crystal  space group  theory  result  observed
tetragonal ZnAl7  #123  PET-OMAD-S (machine-learned potential)  G_VRH 33.58 GPa; Young's modulus (Voigt–Reuss–Hill average) 87.80 GPa; c11 123.2 GPa; c12 48.71 GPa; c13 56.28 GPa; c33 114.8 GPa  -
4H-Si  -  GGA-PBEsol  G_VRH 60.82 GPa; Young's modulus (Voigt–Reuss–Hill average) 150.1 GPa; c11 183.7 GPa; c12 56.03 GPa; c13 40.99 GPa  Si (Fd-3m): shear modulus 64.1 GPa, Young's modulus 169 GPa (single crystal, bulk crystal)